Calculated properties

formula	case	functional	Seebeck coefficient at 600 K and a carrier concentration of 1e+18 cm⁻³ [uV/K]	Seebeck coefficient at 600 K and a carrier concentration of 1e+19 cm⁻³ [uV/K]	Seebeck coefficient at 600 K and a carrier concentration of 1e+20 cm⁻³ [uV/K]	Seebeck coefficient at 600 K and a carrier concentration of 1e+21 cm⁻³ [uV/K]
wurtzstannite Cu$_2$HgGeS$_4$	holes in the valence band	HSE06 with spin–orbit coupling	658	461	270	114